{"formula": "V5Cr3", "sg": "P4/mmm", "case": "(110) surface, 8.2 Å film", "xc": "DFT-PBEsol", "surface formation energy [J m⁻²]": 3.01}
{"formula": "BaPdGe2(10-10) slab", "sg": "#166", "case": "film 12.4 angstroms in thickness", "xc": "DFT-PBEsol", "surface formation energy [J m⁻²]": 0.94}